Within DD-PBE0 on HSE06 geometries, molybdenum replacing titanium in rutile (TiO₂) (charge 0, spin 1, about C2h symmetry, nucleus: Mo with 6 O at 1.97 to 2.05 Å, part of the defect and with the most spin) is found to have a net spin on the atom (in its Voronoi cell) of 1.422 electrons.
A Ga atom (bonded to 5 O; 2.85 Å from the defect) at interstitial H (charge -1; as a hydroxyl; nearest metals Ga at 2.4 Å, Ga at 2.4 Å, Ga at 2.6 Å, Ga at 2.6 Å and Ga at 2.6 Å) in amorphous Ga2O3 was studied in r2SCAN (remark: not checked against measurements; a learned potential made the glass; metals trap two of the electrons; includes a lasting rearrangement of the glass; without the cell's charged background, about 0.2 eV higher per unit of positive charge; with the core hole its sign may differ), where its initial-state Ga 1s binding-energy shift (relative to its element's mean in the defect-free film) equals 0.06 eV and its initial-state Ga 1s binding-energy shift (relative to the same atom without the defect) equals -0.04 eV.
Within HSE06 on r2SCAN geometries, an O atom (bonded to 1 In and 2 Zn; 3.24 Å from the defect) at interstitial H (charge +1; as a hydroxyl; nearest metals Zn at 2.4 Å, In at 2.5 Å, Zn at 2.6 Å, Ga at 2.8 Å and Zn at 3.5 Å) in non-crystalline In–Ga–Zn oxide with [In]:[Ga]:[Zn] = 1:3:2 (remark: such values missed their lab check; a learned potential made the glass; the sign means little, as η is near 1) is found to have a quadrupole coupling C_Q of ¹⁷O of 2.88 MHz.
The etch step H2O2(g) → H2O (near the surface, with no covalent bond to it) + O (on the site's neighbour Si and a further Si), with the surface's Si-Si parted (the first reaction of H2O2 near the Si-Si back bond of (*Si)2(*SiH)SiH; biaxially strained by -2%) on H-terminated Si(100)-(2×1) (one H per dimer atom) (1.14 nm² cell) was studied in r2SCAN+rVV10 (remark: not checked against measurements), where its adsorption energy before reaction (negative if bound) equals -0.27 eV.
thermal ALD, film: Ti₅Si₃, starting surface: Ti₅Si₃(0001), mixed Si/Ti termination, pulse sequence: TiF₄, Si₂H₆ (doses: 10 Pa for 2 s then 100 Pa for 10 s, with 5 s purges) was studied in a mean-field microkinetic model on rev-vdW-DF2 (worse than guessing on published processes) (remark: this model missed its lab check; some by-products' volatility is assumed; no growth of Ti5Si3; that may be false, as this functional puts deposition too far uphill; not yet steady), where its net Si growth per cycle (200 °C) equals 0.25 atoms/nm² and its net Ti growth per cycle (200 °C) equals 0.12 atoms/nm².
F-decorated O vacancy near the interface of amorphous Al₂O₃ on amorphous SiO₂ (1.7 Å into the amorphous SiO2 from interface 1) was studied in HISS (remark: one site in one model; includes a wider rearrangement of the stack; the same calculation in HSE06 missed its lab check), where its transition level above valence band of amorphous Al2O3 (+1/-1) equals 5.45 eV.
Within r2SCAN+rVV10, the removal of one surface atom as H2O(g) on α-quartz SiO2(10-10) with 7.6 vicinal silanols per nm², after adsorbing 0.8 HF per nm² (1.31 nm² cell) (remark: not checked against measurements; an upper bound) is found to have a removal energy (at the easiest site found, with any ligands taken from the surface) of 0.67 eV.
Within r2SCAN ΔSCF, an added O atom (bonded to 5 Ti at 2.12 to 2.29 Å; in the electrode's outer plane) at O on N's site (in the electrode's outer plane) in a stack of metal-insulator-metal stack (amorphous SiO₂, TiN(001) electrodes, O excess of 1.7 atoms/nm²) (remark: atoms' shifts narrowly missed their lab check; one small model of the interface; the oxide's binding energies are probably too high) is found to have a core-level O 1s binding energy (from the Fermi level, calibrated to one measured line) of 530.72 eV.
Within PBEsol with a finer k-mesh on r2SCAN+rVV10 geometries, a short-circuited Ru(0001)/Hf₀.₅Zr₀.₅O₂(111)/Ru(0001) capacitor with a polar Pca2_1 film (6 cation planes thick, ordered alloy, hcp Ru strained to fit the film, abrupt single-domain model, polarization counted from cubic fluorite, with Zn in place of all the outermost cations and 1 O removed for each outermost cation at its top interface) (remark: not checked against measurements) is found to have an energy difference between the polarities (polarized up minus down) of -0.37 J/m².
Within rev-vdW-DF2, the loss of one H atom from adsorbed BH₃ to the Rh(100) surface, leaving BH₂* and H* is found to have a B-H distance in the transition state (breaking bond) of 1.75 Å, a magnitude of the transition state's imaginary frequency (rigid slab) of 459 cm-1, a net Bader charge on the adsorbate in the transition state of 0.01 e and a zero-point correction to the forward barrier of -0.06 eV.
Tc on Si's site in zinc-blende SiGe [F-43m] (an ordered alloy, charge 0, spin 1/2, about D2d symmetry, nucleus: Ge with 3 Si at 2.40 to 2.41 Å and 1 Tc at 2.42 Å, 2.42 Å from the atom with the most spin, mean of 4 alike) was studied in PBEsol on HSE06 geometries (remark: another electronic state than HSE06's; not a gapped ground state in this method), where its net spin on the atom (in its Voronoi cell) equals 0.000 electrons.
yttrium- and hydrogen-doped tetragonal ZrO₂ (space group P42/nmc) with Y on 6.25% of the cation sites and H on 3.12% of the anion sites (stress-free, one quasi-random Zr30Y2O62H2 cell) was studied in LDA (remark: the same calculation in r2SCAN+rVV10 missed its lab check), where its energy relative to the polar Pca21 phase equals -0.6 meV per formula unit.
Within PBEsol on HSE06 geometries, a pair made of cadmium replacing gallium and manganese replacing gallium in wurtzite GaN (charge 0, spin 3/2, about Cs symmetry, nucleus: Ga with 4 N at 1.89 to 2.01 Å, 3.24 Å from the atom with the most spin, mean of 2 alike) (remark: the isotropic part lacks core polarization) is found to have an isotropic ⁶⁹Ga hyperfine coupling a of 28.7 MHz and an axial ⁶⁹Ga hyperfine coupling b (A∥ = a + 2b) of 1.82 MHz.
The reaction Si-Si + HBr → Si-Br + H-Si of one molecule with one Si-Si bond in amorphous Si₄₀O₇₀ (SiOₓ, x = 1.75) (at one 2.32 Å bond picked for a low transition state, with the attacked Si bonded to 3 O and 1 Si, and the leaving Si to 3 O and 1 Si at angles of 104°, 114° and 115° to the bond) was studied in PBE0-D3(BJ) on r2SCAN+rVV10 geometries (remark: not checked against measurements; the glass is a bond-switching model), where its energy of the molecule beside the bond before it reacts (relative to the free gas and the empty glass) equals -0.43 eV.
interfacial S at coincident W(001)/TiN(001) (one solute atom per 0.80 nm², matched at 8:9 surface cells, rotated by 45°, TiN strained by -0.2% and -0.2%) was studied in PBEsol (remark: the same calculation in r2SCAN missed its lab check; an idealized interface, with no sites tried inside the TiN), where its Rice-Wang change in the work of separation per solute atom (negative if embrittling) (solute on the W fracture surface) equals -2.60 eV.
Within PBEsol, randomly placed Ar atoms on Al sites in Al [Fm-3m] (2.9 per 100 lattice sites) (remark: many defects may have changed form on relaxing) is found to have a root-mean-square displacement of the atoms from their lattice sites of 0.14 Å and a largest principal strain against the perfect crystal at equal volume (in any cell, uncertain by up to 2 points) of 1.2 %.